Computed values

Task: estimate the PBE0-D3(BJ)/SMD//B3LYP-D4 result for the aqueous cleavage of the Zr-O bond of Zr(OH)3-OZr(OH)3 (a cluster model of ZrO2) by HF (no further explicit waters, etchant at 1 mol/L, a path on which the metal first binds the new group) (remark: this method missed its lab check; includes the metal's uptake of water; the metal may hold too few waters; forms with a further bridge, which can be much lower, were left out).
Answer: Gibbs free energy of the reactant complex relative to the separated reactants at 25 °C -20.5 kJ mol⁻¹, relative Gibbs energy of TS1 (Zr-F bond forming and H transfer, 25 °C, separated reactants taken as zero) -13.7 kJ mol⁻¹, Gibbs energy change at 25 °C from the separated reactants to the first intermediate (bond uncleaved, metal bearing a new group other than water) -70.8 kJ mol⁻¹, relative free energy of the second transition structure (H transfer) at 25 °C, with the sum of the isolated reactants set to zero -13.0 kJ mol⁻¹, relative Gibbs energy ΔG of INT2 (bond uncleaved, incoming non-water group bound to the metal, 25 °C, separated reactants as zero) -49.9 kJ mol⁻¹ and ΔG‡ for Zr-O bond cleavage via TS3 measured from the separated reactants at 25 °C -20.4 kJ mol⁻¹

Task: estimate the PBE0-D3(BJ)/SMD//B3LYP-D4 result for the aqueous cleavage of the Si-O bond of Si(SiH3)3-OH (a cluster model of silicon) by OH⁻ (extra explicit waters: 3, etchant: 1 M, mechanism: associative) (remark: this method missed its lab check).
Answer: Gibbs free energy of the reactant complex relative to the separated reactants at 25 °C -19.9 kJ mol⁻¹, relative Gibbs energy of TS1 (Si-O bond forming and H transfer, 25 °C, separated reactants taken as zero) 38.0 kJ mol⁻¹, G(adduct intermediate) − G(separated reactants) at 25 °C 17.5 kJ mol⁻¹, Gibbs free energy change ΔG on going from the separated reactants to the second TS (Si–O scission) at 25 °C 40.7 kJ mol⁻¹ and relative Gibbs energy of the post-reaction complex (25 °C, separated reactants as zero) -16.5 kJ mol⁻¹